compound	symmetry	case	method	result
wurtzite GaN	P63mc	Ge on Ga's site next to Mn on Ga's site, charge 0, spin 5/2, about C1 symmetry, nucleus: Ga with 4 N at 1.91 to 1.96 Å, 3.18 Å from the atom with the most spin, the lower in isotropic coupling's size of 2 such	PBEsol on HSE06 geometries	quadrupole coupling eQVzz/h of ⁶⁹Ga -8.56 MHz; net spin on the atom (in its Voronoi cell) 0.010 electrons
monoclinic Ga$_{2}$O$_{3}$	-	Mo at the Ga position, charge 0, spin 3/2, on the Ga site with 6 O at a mean 2.00 Å, about Cs symmetry, nucleus: Ga with 4 O at 1.82 to 1.86 Å, 3.4 Å from the atom with the most spin, mean of 2 alike	HSE06	quadrupole coupling eQVzz/h of ⁶⁹Ga 18.5 MHz; field-gradient asymmetry η 0.58; net spin on the atom (in its Voronoi cell) 0.004 electrons; net s spin on the atom (in its PAW sphere) 0.003 electrons; net p spin on the atom (in its PAW sphere) 0.002 electrons; net d spin on the atom (in its PAW sphere) 0.001 electrons